DFT results

| crystal | space group | case | functional | minimum optical phonon frequency ω$_{min}$ at the Γ point (imaginary modes negative) [cm-1] |
|---|---|---|---|---|
| intermetallic MgLaAu2Zn2 | No. 12 | - | SevenNet-l3i5 (machine-learned potential) | 40.33 |
| C20H10N2 | P-1 | at 1.5 GPa | PET-OMAD-S+D3(BJ) (machine-learned potential) | 52.52 |